DFT results

Within r2SCAN with HSE06 band edges + a polaron self-interaction correction, Ca on Ta's site in B-Ta2O5 (space group C2/c) (remark: a charge may not be stable; the host's gap is unsure; the carriers probably lie mostly on the host's atoms) is found to have a transition level above valence band (-2/-3) of 1.43 eV and a transition level below conduction band (-2/-3) of 3.31 eV.
a 4-layer stack of InSe in AbbA CaaC BccB CbbC stacking (stacking sequence read from the bottom up, capital letters denote anions) was studied in rev-vdW-DF2 with spin-orbit coupling (remark: not checked against measurements), where its share of the conduction band minimum on layer 1 from the bottom equals 26 %, its share of the conduction band minimum on layer 2 from the bottom equals 28 %, its share of the conduction band minimum on layer 3 from the bottom equals 26 % and its share of the conduction band minimum on layer 4 from the bottom equals 21 %.